First-principles data

PBEsol run on scandium trialuminide in No. 221, substitutional Si impurity at the Al site (SiAl) (remark: not checked against measurements) finished: formation energy relative to the most stable Si site in the extreme Al-rich limit, where a native defect has zero formation energy = 0.00 eV, formation energy relative to the most stable Si site in the extreme Sc-rich limit, where a native defect has zero formation energy = 0.00 eV, formation energy above that of the most favorable Si site, for chemical potentials at the middle of their allowed range = 0.00 eV